Crystal, Functional, Remark, Thermochemical threshold E_th(0 K) [eV]
gas-phase electron-impact dissociative ionization AlH2(AsH3) + e⁻ → H⁺ + AlH(AsH3) + 2e⁻, PBE0-D3(BJ)//ωB97X-D3(BJ), not checked against measurements, 15.99
gas-phase dissociative ionization e⁻ + ScCl2(NHMe) → ScCl2 + NHMe⁺ (rearranged) + 2 e⁻, r²SCAN-D4//ωB97X-D3(BJ), not checked against measurements, 10.23